First-principles data

Q: What does VASP (PBEsol) give for aluminum-doped 4H-SiC with a doping concentration of 10^20 cm⁻³, annealed at 1600 °C after growth at 2100 °C, an anion share of 1 and a hydrogen pressure of 10^−4 bar (remark: hydrogen from H2 or its compound with the anion, whichever gives it the lower chemical potential)?
A: The log₁₀ of the valence-band hole concentration in cm⁻³ is 19.40, the acceptor ionization energy E$_{A}$ is 0.160 eV, the solid solubility as log10(atoms/cm³) is 20.62 and the supersaturation (μ − μ$_{sat}$) is -0.607 eV.